Calculated properties

* AgSr2O6I (space group No. 225): PBEsol bulk modulus 112 GPa
* zinc-blende CdSe (space group No. 216): PBEsol bulk modulus 53 GPa; vs lab value: CdSe (P63mc): bulk modulus = 53.2 GPa (ultrasonics)